an O vacancy near the interface of Al2O3 on In-terminated InP(001), 0.7 Å into the amorphous Al2O3 from interface 2, the lower cation-terminated (001) face of InP against Al2O3, at a site bonded to 2 Al + 1 In / HSE06 (remark: one site in one model; a metastable level; this method missed its lab check) / ε(+1/0) − E_VBM, InP 0.03 eV / energy from the +1/0 defect transition level up to the InP CBM 1.30 eV / defect level (+1/0) above E_V of a-Al2O3 1.37 eV / trap level (+1/0) below E_C of a-Al2O3 4.07 eV
a P vacancy near the interface of HfO2 on In-terminated InP(001), 4.9 Å into the InP from interface 2, the lower cation-terminated (001) face of InP against HfO2, at a site bonded to 4 In / HSE06 (remark: one site in one model; this method missed its lab check) / ε(+1/-1) − E_VBM, InP 0.89 eV / energy from the +1/-1 defect transition level up to the InP CBM 0.43 eV / defect level (+1/-1) above E_V of a-HfO2 2.41 eV / trap level (+1/-1) below E_C of a-HfO2 3.14 eV